Simulation summary

| Formula | Case | Functional | Remark | Result |
|---|---|---|---|---|
| oxygen vacancy with incorporated nitrogen near the interface between amorphous SiO$_{2}$ and the amorphous InGaZnO$_{4}$ beneath it | z = 6.3 Å into amorphous InGaZnO$_{4}$, with z = 0 at interface 2 | DFT-HSE06 | one site in one model; an unsure charge correction; a lower structure may be missing; includes a wider rearrangement of the stack; its depth differs with its charge; not checked against measurements | energy released on binding a free N atom, with the Fermi level at the valence-band maximum of amorphous InGaZnO$_{4}$ 8.07 eV; E$_{b}$(N) at E$_{F}$ = midgap of a-InGaZnO$_{4}$ (vs. free N atom, E$_{b}$ > 0 means bound) 4.14 eV |
| near-interface Si-O bond (regular, non-defective) in SiO$_{2}$ on polar-face Al$_{0.25}$Ga$_{0.75}$N | 1.6 Å into the amorphous SiO2 from interface 1, the metal face, (0001), of Al0.25Ga0.75N against SiO2, total charge 0, reaction: Si-O + H2O → Si-OH + H-O | DFT-r2SCAN | one path at one site in one model; may include a change elsewhere in the stack; only H's modes are counted, with one too many at the saddle; not checked against measurements | zero-point vibrational energy (ZPVE) correction to the forward barrier height, with H 0.023 eV; ZPE(TS) − ZPE(initial state), D isotope 0.017 eV; ZPE(transition state) − ZPE(final state) for hydrogen 0.020 eV; zero-point energy correction to the reverse barrier for deuterium 0.014 eV; ΔZPE of reaction for H 0.004 eV; ΔZPE of reaction for D 0.003 eV |